{"compound": "Si: the Si(001) surface with 1 B and 1 C added, structure 4f65d4", "method": "DFT-r2SCAN", "energy relative to the starting structure [eV]": -2.10}